DFT results

antipolar orthorhombic (Pbca) ZrO2 with Ti on 6.25% of the cation sites, clamped to the polar phase's (111) plane at +3% biaxial strain, in its own lowest orientation, one quasi-random Zr30Ti2O64 cell
functional: r2SCAN+rVV10
effective coordination number of Ti: 5.5
mean bond length of Ti: 2.028 Å
effective coordination number of Zr: 6.7
mean bond length of Zr: 2.167 Å
effective coordination number of O: 3.4
mean bond length of O: 2.155 Å